Simulation summary

transition-state theory on optB88-vdW//r²SCAN+rVV10 run on TiN(111), with a full layer of O in the places of the next N, and H on one O in three, carrying the product of O-H* + RuO4 → O* and (RuO4·H)*, reaction RuO3(OH)* + H2 → RuHO2(OH)2*, lateral cell area 0.93 nm², under 10 Pa of gas (remark: not checked against measurements; a structure isn't fully relaxed; includes a rearrangement of the surface; the adsorbed molecule has a nearly broken bond; the reference surface relaxed to a lower form) finished: Arrhenius activation energy of the reaction from the adsorbed state (250 °C) = 1.14 eV, log10 of the rate constant of the reaction from the adsorbed state in s⁻¹ (250 °C) = 2.4, log10 of the forward rate per site in s⁻¹, ignoring the reverse reaction (250 °C) = 0.1
transition-state theory on r²SCAN+rVV10 run on non-crystalline SiO2 with 4.1 surface OH groups per square nanometer, reaction O-H* + Ru(C6H6)(chd) → O-Ru(C6H6)(chd·H)* (Ru(C6H6)(chd) = (benzene)(1,3-cyclohexadiene)ruthenium) at a full inhibitor layer of acetic acid (bound by AcOH + OH* → C2H3O2* + H2O; 3.4 per nm²), less one molecule per cell,, lateral cell area 1.45 nm², under 10 Pa of gas (remark: not checked against measurements; a spectator ligand has slipped on or left its metal; an unconfirmed saddle; one patch of a glass that a learned potential made; the slab has a lower form; with estimated vibrations) finished: Arrhenius activation energy of the reaction from the adsorbed state (250 °C) = 1.56 eV, log10 of the prefactor of the reaction from the adsorbed state in s⁻¹ (250 °C) = 12.5, log10 of the rate constant of the reaction from the adsorbed state in s⁻¹ (250 °C) = -2.5, log10 of the reverse rate constant in s⁻¹ (250 °C) = 8.5, log10 of the forward rate per site in s⁻¹, ignoring the reverse reaction (250 °C) = -10.2